Simulation summary

anion dissociation (SiH₂FBr⁻ → SiH₂Br + F⁻, gas phase) by ωB97M-V//ωB97X-D3(BJ) (remark: not checked against measurements) => ΔE_diss(0 K) 3.27 eV
anion dissociation (LaOF⁻ → LaF + O⁻, gas phase) by ωB97M-V//ωB97X-D3(BJ) (remark: not checked against measurements; spin-contaminated; the ion may have a lower form) => ΔE_diss(0 K) 6.46 eV
gas-phase OH elimination from ZrO(OH)₂⁻ yielding ZrO(OH)⁻ by ωB97M-V//ωB97X-D3(BJ) (remark: not checked against measurements) => ΔE_diss(0 K) 5.10 eV
gas-phase reaction Co(O)H₂⁻ → Co(O)H⁻ + H by ωB97M-V//ωB97X-D3(BJ) (remark: not checked against measurements; unsure, as CCSD(T) disagrees; the double hybrid and the other functionals disagree; a ground state's spin is unsure) => ΔE_diss(0 K) 1.62 eV
anion dissociation (AlH₂(NiPr₂)⁻ → AlH(NiPr₂) + H⁻, gas phase) by ωB97M-V//ωB97X-D3(BJ) (remark: not checked against measurements; the ion is at best metastable) => ΔE_diss(0 K) 2.83 eV
removal of one neutral chlorine atom from ScCl₃⁺ in vacuum to leave ScCl₂⁺ by ωB97M-V//ωB97X-D3(BJ) (remark: not checked against measurements) => ΔE_diss(0 K) 1.34 eV
the gas-phase dissociation ZnCp⁺ → Zn + Cp⁺ by ωB97M-V//ωB97X-D3(BJ) (remark: not checked against measurements; unsure, as CCSD(T) disagrees) => ΔE_diss(0 K) 1.50 eV
the gas-phase dissociation Ge(OMe)3⁻ → Ge(OMe)2⁻ + OCH3 by ωB97M-V//ωB97X-D3(BJ) (remark: not checked against measurements) => ΔE_diss(0 K) 3.80 eV
the gas-phase dissociation GaMe3(NMe3)⁺ → GaMe2(NMe3) + CH3⁺ by ωB97M-V//ωB97X-D3(BJ) (remark: not checked against measurements) => ΔE_diss(0 K) 5.45 eV
the gas-phase dissociation P(O)H⁻ → PO + H⁻ by ωB97M-V//ωB97X-D3(BJ) (remark: not checked against measurements) => ΔE_diss(0 K) 3.04 eV
removal of one neutral iodine atom from CHI₂⁺ in vacuum to leave CHI⁺ by ωB97M-V//ωB97X-D3(BJ) (remark: not checked against measurements) => ΔE_diss(0 K) 3.22 eV
BCl₂(OH₂)⁻(g, loosely bound complex) → BCl(OH₂)(g) + Cl⁻(g) by ωB97M-V//ωB97X-D3(BJ) (remark: not checked against measurements; a ligand is only loosely held, with no true bond) => ΔE_diss(0 K) 1.68 eV